DFT results

r²SCAN gives monoclinic tristrontium tungstate (P21/c) a D_calc of 6.11 g/cm3, a decomposition energy ΔEd (compound minus competing phases) of 6 meV per atom and a cohesive energy Ec of 6.03 eV atom⁻¹. r²SCAN gives the (103) surface of LaGa2Al2 (I4/mmm) a work function φ of 3.90 eV. perturbation theory (r2SCAN) gives HgBe2Se3 (Cc) a clamped-ion permittivity ε∞ used for AMSET transport calculations of 7.0. HSE06+D3 gives trigonal ZrGa2F6 (P-3m1) a net magnetic moment μ of 0.00 μ_B/atom.